Simulation summary

SiF4 adsorbed at the bare (101) facet of anatase-phase TiO2, undissociated, 0.86 molecules/nm² / r2SCAN+rVV10 (remark: at best metastable, as a reacted form is lower in r2SCAN+rVV10) / shortest F_ads–Ti_surf bond distance 2.10 Å / shortest Si_ads–O_surf bond distance 1.73 Å / largest change in silicon-fluorine bond length on adsorption 0.165 Å
SiCl2F2–TiSi2(131) adsorption system (Strukturbericht C54 substrate, Si/Ti termination, Miller indices in the a < b < c setting) / rev-vdW-DF2 / smallest bond length between F of the adsorbate and Ti of the surface 2.25 Å / longest F-Si bond length in the adsorbate 1.62 Å / longest Si-Cl bond length in the adsorbate 2.02 Å
CF3COOH adsorbed on bare TiN(100), coverage 0.86 per nm², intact / r2SCAN+rVV10 (remark: at best metastable, as a reacted form is lower in r2SCAN+rVV10) / shortest F_ads–Ti_surf bond distance 2.50 Å / shortest O_ads–Ti_surf bond distance 2.03 Å / shortest C_ads–N_surf bond distance 1.46 Å / largest change in carbon-oxygen bond length on adsorption 0.180 Å / largest change in carbon-fluorine bond length on adsorption 0.041 Å / maximum change in C–C bond length upon adsorption -0.006 Å
CHF3 adsorbed on bare Ti(0001), coverage 0.84 per nm², intact / vdW-DF2 / shortest F_ads–Ti_surf bond distance 2.32 Å